tantalum nitride TaN (space group P$\bar{6}$m2), dissolved Os, rich limits from the elemental reference phases or the onset of spontaneous vacancy formation, neglecting secondary compound phases
functional: optB86b-vdW on r²SCAN geometries
remark: the same calculation in r2SCAN missed its lab check
Ta-rich equilibrium activation enthalpy of diffusion via V_Ta, with its most stable site as the zero of energy: 6.25 eV
equilibrium E$_a$ for Ta-vacancy-assisted diffusion from the ground-state site, N-rich: 3.58 eV